First-principles data

rock-salt VN (Fm-3m) by r²SCAN -> density of states within about 0.2 eV of the Fermi level 0.810 states/eV per atom, mean Fermi velocity 4.436 10⁵ m/s